DFT results

[DFT (r2SCAN)] Pt2Cu2Al [R-3m], Au substituting for Pt, 1 in 14: substitution energy = 0.35 eV
[BLYP] (110)-oriented RuB2 surface [Pmmn, orthorhombic], slab thickness = 9.7 Å (remark: doubtful: it includes the strain energy of another functional's geometry): surface energy = 1.55 J/m2